one adsorbed F atom on an Mo(211) substrate by r2SCAN+rVV10 (remark: the slab's magnetism may be an artefact) → closest Mo separation at the diffusion saddle point (lowest-barrier hop) 1.89 Å, height h at the TS of the most favorable hop, above the top atom of the clean surface 2.07 Å, Bader charge at the saddle point of the lowest-barrier hop -0.67 e, unsigned Hirshfeld spin moment of the adatom in the transition state for the easiest hop 0.00 μ_B